Calculated properties

Compound; Case; Method; Remark; Initial-state In 1s core-level binding energy shift relative to the In average in the defect-free film [eV]; Initial-state In 1s core-level binding energy shift relative to the same atom in the defect-free structure [eV]
amorphous In-Ga-Zn oxide (In:Ga:Zn = 3:1:1); "In atom (bonded to 5 O; 3.11 Å from the defect) at an O vacancy (charge +2; the missing O was bonded to 2 In and 1 Ga; nearest metals Ga at 2.1 Å, In at 2.2 Å, In at 2.3 Å, In at 3.1 Å and Zn at 3.4 Å)"; r2SCAN; "not checked against measurements; a learned potential made the glass; without the cell's charged background, about 0.2 eV higher per unit of positive charge; with the core hole its sign may differ"; 0.04; -0.03
amorphous In-Ga oxide (In:Ga = 2:1); "In atom (bonded to 4 O; to 5 O without the defect; 2.23 Å from the defect) at an O vacancy with one H 4.3 Å away (charge -1; as H on metal; the missing O was bonded to 2 In and 1 Ga; the metals nearest to the vacant site are In at 1.8 Å, In at 2.0 Å, In at 2.2 Å, In at 2.3 Å and In at 3.8 Å)"; r2SCAN; "not checked against measurements; a learned potential made the glass; it may ionize in a larger cell; metals trap two of the electrons, and in HSE06 such forms are almost never as stable as charge +1; without the cell's charged background, about 0.2 eV higher per unit of positive charge; with the core hole its sign may differ"; 0.29; 0.25
amorphous In-Zn-O with In:Zn = 1:1; "In atom (bonded to 5 O; 3.03 Å from the defect) at an O vacancy holding two H (charge +2; as one H on metal and a hydroxyl; the missing O was bonded to 3 In; nearest metals In at 1.9 Å, In at 2.3 Å, In at 2.7 Å, Zn at 3.3 Å and Zn at 3.4 Å)"; r2SCAN; "not checked against measurements; a learned potential made the glass; includes a lasting rearrangement of the glass; without the cell's charged background, about 0.2 eV higher per unit of positive charge; with the core hole its sign may differ"; 0.36; 0.05
amorphous In-Zn-O with In:Zn = 2:1; "In atom (bonded to 5 O; 3.49 Å from the defect) at an O vacancy (charge +2; the missing O was bonded to 3 In; nearest metals In at 2.0 Å, In at 2.5 Å, In at 3.4 Å, In at 3.5 Å and In at 3.7 Å)"; r2SCAN; "not checked against measurements; a learned potential made the glass; without the cell's charged background, about 0.2 eV higher per unit of positive charge; with the core hole its sign may differ"; -0.48; -0.22